Calculated properties

formula  symmetry  theory  net magnetic moment [μB/atom]
LaSbTe3  P2_1, #4  r2SCAN+rVV10  0.0